DFT results

| Compound | Functional | Shortest film–substrate distance [Å] | Potential step due to the interface dipole [eV] |
|---|---|---|---|
| Pd (100)/GdInO3 (10-10) interface | r²SCAN+rVV10 | 2.06 | 1.25 |
| YPd3 (100)/BaH2 (100) interface | r²SCAN+rVV10 | 1.73 | 2.10 |
| ScB2 (11-20)/FeS2 (100) interface | r²SCAN+rVV10 | 1.82 | -0.732 |
| TaIrTe4 (001)/SrCuAs (10-12) interface | r²SCAN+rVV10 | 2.59 | 1.29 |
| Au (111)/YAlO3 (110) interface, coincidence cell 3 | r²SCAN+rVV10 | 2.27 | 1.07 |
| Pt5Se4 (001)/Na2Te (111) interface | r²SCAN+rVV10 | 2.76 | 1.75 |
| Co2FeGa (110)/ZnSiAs2 (110) interface | r²SCAN+rVV10 | 2.32 | 0.358 |
| Al (111)/La2SiO5 (100) interface | r²SCAN+rVV10 | 1.83 | 2.32 |
| PdCu3 (110)/rhombohedral LaAlO3 (11-20) interface | r²SCAN+rVV10 | 1.85 | 0.323 |
| Fm-3m Pt(100) on I41/amd TiO2(112) | r²SCAN+rVV10 | 1.99 | -0.180 |
| Fe (110)/Te (10-10) interface, coincidence cell 2 | r²SCAN+rVV10 | 2.51 | 0.360 |
| Zr5Ge3 (10-10)/MoSe2 (0001) interface | r²SCAN+rVV10 | 2.67 | -0.894 |
| Fm-3m Cu(100) on Pbca PdS2(001) | r²SCAN+rVV10 | 2.29 | -0.151 |
| P63/mmc Nb2GaC(0001) on C2/m Sc2Si2O7(110) | r²SCAN+rVV10 | 2.13 | 1.40 |
| Al (110)/Sc2Si2O7 (110) interface | r²SCAN+rVV10 | 1.87 | 0.666 |
| hexagonal YSi2 (10-10)/ThOS (001) interface | r²SCAN+rVV10 | 2.90 | -0.453 |
| In (101)/MgPSe3 (0001) interface | r²SCAN+rVV10 | 3.58 | -0.0839 |
| Ag (111)/UO2F2 (0001) interface | r²SCAN+rVV10 | 2.41 | -1.83 |
| TaO2 (100)/cubic HfO2 (110) interface | r²SCAN+rVV10 | 1.89 | 2.56 |
| Ni2Si (101)/Na2HgO2 (110) interface | r²SCAN+rVV10 | 1.64 | 1.69 |
| TaO2 (110)/LaNbO4 (010) interface | r²SCAN+rVV10 | 1.93 | 0.335 |
| Ag (100)/ThS2 (100) interface | r²SCAN+rVV10 | 2.48 | -0.745 |
| NdZn (110)/SrMg2N2 (10-11) interface | r²SCAN+rVV10 | 2.54 | 1.79 |
| Au (111)/CaSe (100) interface, coincidence cell 2 | r²SCAN+rVV10 | 2.80 | 1.70 |
| hexagonal YSi2 (11-20)/Sb2TeSe2 (0001) interface | r²SCAN+rVV10 | 3.19 | -0.214 |
| MoB (001)/ZnO (10-10) interface | r²SCAN+rVV10 | 2.18 | -0.185 |
| PtGe2 (010)/Sr3V2O8 (01-12) interface | r²SCAN+rVV10 | 1.92 | 2.03 |
| Pm-3m LaZn(110) on F-43m GaSb(110) | r²SCAN+rVV10 | 2.61 | -1.02 |
| Ag (111)/AgScSe2 (10-12) interface, coincidence cell 3 | r²SCAN+rVV10 | 2.71 | 0.0428 |
| Ni3Si (100)/Ca2Sn (100) interface | r²SCAN+rVV10 | 2.43 | 2.89 |
| Sc2C (10-10)/SrCuAs (11-20) interface, coincidence cell 3 | r²SCAN+rVV10 | 1.96 | -0.203 |
| ScPt3 (110)/ZnSnP2 (110) interface | r²SCAN+rVV10 | 2.25 | -0.0386 |